DFT results

ScPtAs in F-43m, (110) surface by DFT-r2SCAN → surface energy 1.43 J/m²